Task: estimate the r2SCAN+rVV10 result for triclinic potassium thallium sulfide (KTlS$_{4}$) (space group P1, no. 1).
Answer: electron effective mass m* 0.28 mₑ

Q: What does r2SCAN give for Y3Sc (space group Imm2)?
A: The on-site magnetic moment m_Sc is 0.56 μB.